ordered PdNi$_2$Zn$_{0.5}$Cd$_{2.5}$ (I4/mmm), at p = 6 GPa by r²SCAN => frequency of the lowest Γ-point optical mode (negative values denote imaginary frequencies) 81.48 cm-1
pyrochlore-type indium disilicate by GGA-PBEsol => frequency of the lowest Γ-point optical mode (negative values denote imaginary frequencies) 47.67 cm-1